Simulation summary

Sn3GeSi2N8 in Pm, monoclinic, -1.6% biaxial strain in the (010) plane / PBE+D3(BJ) (remark: doubtful) / mh* (harmonic average over directions): 2.139 m0
SiO2 in Fd-3m, at 3 GPa / rev-vdW-DF2 (remark: doubtful) / mh* (harmonic average over directions): 1.513 m0
CaF2 in Fm-3m, +2.25% shear strain between [001] and [110] / revPBE (remark: doubtful) / mh* (harmonic average over directions): 2.142 m0
In2ClI in Amm2, orthorhombic, +1.5% uniaxial strain along [010] / rev-vdW-DF2 / mh* (harmonic average over directions): 0.323 m0 / strain energy per atom: 0.266 meV per atom / applied uniaxial stress (σ > 0 for tension): 0.195 GPa